## amorphous InGaZnO4 (cooled at 270 K/ps), In atom (bonded to 5 O at 2.09 to 2.24 Å), defect-free, quenched sample 3
r²SCAN results
remark: such values missed their lab check, which had only other elements; a learned potential made the glass
¹¹⁵In nuclear quadrupole coupling constant (C_Q): 295 MHz
quadrupole asymmetry parameter η: 0.80